Computed values

At the HSE06+D3(BJ) level, a sheet of VSnPtS6 (Cm) (1 layer) (remark: doubtful) shows an ionisation energy of 6.50 eV.